Compound  Space group  Functional  Remark  Result
Mg2SnF6  #162  HSE06  -  calculated least direct gap 5.64 eV; calculated band gap with spin-orbit coupling 5.44 eV; calculated least direct gap with spin-orbit coupling 5.59 eV
Cs2LiCrS4  #70  HSE06  -  calculated least direct gap 1.34 eV
HfCl4  #15  HSE06  -  calculated least direct gap 5.14 eV; calculated band gap with spin-orbit coupling 5.04 eV; calculated least direct gap with spin-orbit coupling 5.12 eV
C9H13Cl2NO2  #4  HSE06  -  calculated least direct gap 4.70 eV; calculated band gap with spin-orbit coupling 4.70 eV
C11H11CuN3O8  P-1  r2SCAN+rVV10  -  calculated least direct gap 1.91 eV
Ca2NI  P63/mmc  HSE06  -  calculated least direct gap 3.45 eV; calculated band gap with spin-orbit coupling 3.23 eV; calculated least direct gap with spin-orbit coupling 3.26 eV
CsCeIn2Cl6  #146  r2SCAN+U  -  calculated least direct gap 2.15 eV
perovskite HoGaO3  -  r2SCAN  4f levels left out  calculated least direct gap 4.79 eV
Cs2TlHCl6  #107  HSE06  -  calculated least direct gap 3.37 eV; calculated band gap with spin-orbit coupling 3.22 eV; calculated least direct gap with spin-orbit coupling 3.37 eV
β-Se2Br2  -  HSE06  -  calculated least direct gap 2.76 eV; calculated band gap with spin-orbit coupling 2.49 eV
Ag3Sb2F18  P21/c  HSE06  -  calculated least direct gap 2.47 eV; calculated band gap with spin-orbit coupling 2.44 eV
AgTiO3  P-1  HSE06  -  calculated least direct gap 1.30 eV
Ra3U2N6  #139  HSE06  -  calculated least direct gap 0.55 eV; calculated band gap with spin-orbit coupling 0.21 eV; calculated least direct gap with spin-orbit coupling 0.24 eV
Sr2CoPtO6  P-1  HSE06  -  calculated least direct gap 0.60 eV
Na2CuFeF7  #9  HSE06  -  calculated least direct gap 4.04 eV
SrGdCrO4  #107  HSE06  -  calculated least direct gap 4.28 eV
Cr3SeBr7  #156  HSE06  -  calculated least direct gap 2.64 eV
Y2HfSe5  #62  HSE06  -  calculated least direct gap 1.63 eV; calculated band gap with spin-orbit coupling 1.51 eV; calculated least direct gap with spin-orbit coupling 1.51 eV
RbLaMgSe3  Cmcm  HSE06  -  calculated least direct gap 3.47 eV; calculated band gap with spin-orbit coupling 3.22 eV; calculated least direct gap with spin-orbit coupling 3.34 eV
NaBa2CeSe4  #10  HSE06  -  calculated least direct gap 2.10 eV
Cs2PaSnTe4  P2/m  HSE06  -  calculated least direct gap 1.46 eV
CeNF  #129  r2SCAN  -  calculated least direct gap 1.42 eV
RbPuTe4  #125  HSE06  -  calculated least direct gap 1.19 eV
CrSeBr  #59  HSE06  -  calculated least direct gap 1.07 eV